Simulation summary

Formula, Space group, Case, Functional, Remark, Result
BiSb₅Te₉, -, "sheet, +2% in-plane uniaxial strain perpendicular to the shortest lattice vector", LAK, -, "E(ε) − E(0) 2.285 meV atom⁻¹; in-plane uniaxial stress (+ tensile, − compressive) 1.099 N/m"
Sr2ZrTiO6, Amm2, started as Cm, DFT-PBE, -, density 5.010 g/cm3; average distance from each atom to its closest neighbor 2.079 Å; lattice parameter a 8.017 Å; unit-cell parameter b 5.789 Å; c-axis length 5.860 Å; shortest Ti–X distance (X any atom) 1.856 Å
GaInAl₂O₆, No. 187, under 6 GPa, DFT-PBEsol, -, volume 10.6 Å³/atom
PtPdGeSi, No. 6, under biaxial strain of +1.5% in the (001) plane, SCAN, -, electronic DOS in a window of about ±0.2 eV centered on the Fermi energy 0.232 states/eV per atom
BaSnN3, Pm-3m, -, MACE-MPA-0 (machine-learned potential), -, E_form 0.54 eV per atom
Sc2In2GaN5, R3m, "+1% biaxial strain in the (0001) plane, other dimensions held", DFT-PBEsol, doubtful, harmonic mean of the directional hole effective masses 0.455 m₀
breathing pyrochlore Cr₄GaCuS₈, -, -, DFT-PBEsol, doubtful, electronic DOS in a window of about ±0.4 eV centered on the Fermi energy 0.133 states/eV per atom; spin polarisation near the Fermi level 39.67 %
Ga₂In₂SeTe₃, No. 42, -, DFT-HSE06, -, calculated bandgap energy 0.73 eV